Simulation summary

We ran DD-PBE0 on HSE06 geometries on the vacancy–tin complex (v$_\text{N}$–Sn$_\text{Ga}$) in GaN (charge +1, spin 1/2, about C1 symmetry, nucleus: Ga with 4 N at 1.94 to 1.96 Å, 5.18 Å from the atom with the most spin) (remark: the isotropic part lacks core polarization) and found that its isotropic ⁶⁹Ga hyperfine coupling a is 50.5 MHz and its axial ⁶⁹Ga hyperfine coupling b (A∥ = a + 2b) is 3.42 MHz.
We ran DFT-HSE06 on Li on Zn's site next to Mg on Zn's site in InGaZnO4 (P2/m) (Ga and Zn ordered in rows, charge +1, spin 1, about Cs symmetry, nucleus: Ga with 4 O at 1.84 to 1.87 Å, 2.67 Å from the atom with the most spin, mean of 2 alike) (remark: the isotropic part lacks core polarization) and found that its isotropic ⁶⁹Ga hyperfine coupling a is -18.0 MHz and its axial ⁶⁹Ga hyperfine coupling b (A∥ = a + 2b) is 0.26 MHz.
When the silicon–calcium complex (Si$_\text{Ga}$–Ca$_\text{Ga}$) in β-Ga$_2$O$_3$ (charge +1, spin 1/2, on the Ga site with 4 O at a mean 1.84 Å and the Ga site with 6 O at a mean 2.00 Å, about C1 symmetry, nucleus: Ga with 4 O at 1.81 to 1.91 Å, 1.91 Å from the atom with the most spin) is calculated with DFT-HSE06 (remark: the isotropic part lacks core polarization), the isotropic ⁶⁹Ga hyperfine coupling a is -74.2 MHz and the axial ⁶⁹Ga hyperfine coupling b (A∥ = a + 2b) is 1.85 MHz.
When the gallium–carbon complex (Ga$_\text{As}$–C$_\text{As}$) in GaAs (charge 0, spin 1/2, about Cs symmetry, nucleus: Ga with 3 Ga at 2.38 to 2.52 Å, part of the defect and with the most spin) is calculated with DFT-HSE06 (remark: probably depends on the cell's size; the isotropic part lacks core polarization), the isotropic ⁶⁹Ga hyperfine coupling a is -120 MHz and the axial ⁶⁹Ga hyperfine coupling b (A∥ = a + 2b) is 84.6 MHz.
We ran DFT-HSE06 on the silicon–silicon complex (Si$_\text{Ga}$–Si$_\text{Ga}$) in GaP (charge +1, spin 1/2, about C2v symmetry, nucleus: Ga with 4 P at 2.36 to 2.37 Å, 6.69 Å from the atom with the most spin, mean of 2 alike) (remark: the isotropic part lacks core polarization) and found that its isotropic ⁶⁹Ga hyperfine coupling a is 8.54 MHz and its axial ⁶⁹Ga hyperfine coupling b (A∥ = a + 2b) is 0.19 MHz.
When the titanium–gallium complex (Ti$_\text{Hf}$–Ga$_\text{Hf}$) in HfZrO$_4$ (Pc) (polar orthorhombic phase, Hf and Zr in alternate (001) planes, charge 0, spin 1/2, about C1 symmetry, nucleus: Ga with 4 O at 1.90 to 1.97 Å, part of the defect, 2.81 Å from the atom with the most spin) is calculated with PBEsol on HSE06 geometries (remark: a lower, rearranged state exists; the isotropic part lacks core polarization), the isotropic ⁶⁹Ga hyperfine coupling a is -7.64 MHz and the axial ⁶⁹Ga hyperfine coupling b (A∥ = a + 2b) is 0.40 MHz.
We ran r2SCAN on HSE06 geometries on a gallium dopant on a zirconium site (Ga$_\text{Zr}$) in m-ZrO$_2$ (charge +2, spin 3/2, about C1 symmetry, nucleus: Ga with 5 O at 1.87 to 2.17 Å, part of the defect, 2.17 Å from the atom with the most spin) (remark: a lower, rearranged state exists; the isotropic part lacks core polarization; in a test radical the isotropic part was over 25% off the all-electron value) and found that its isotropic ⁶⁹Ga hyperfine coupling a is -35.0 MHz and its axial ⁶⁹Ga hyperfine coupling b (A∥ = a + 2b) is 0.44 MHz.
We ran DD-PBE0 on HSE06 geometries on Ga on Al's site next to interstitial O in α-Al2O3 (R-3c) (charge -1, spin 1/2, about C1 symmetry, nucleus: Ga with 6 O at 1.90 to 2.15 Å, part of the defect, 4.08 Å from the atom with the most spin) (remark: this charge is never the stable one; the isotropic part lacks core polarization) and found that its isotropic ⁶⁹Ga hyperfine coupling a is -47.4 MHz and its axial ⁶⁹Ga hyperfine coupling b (A∥ = a + 2b) is 2.89 MHz.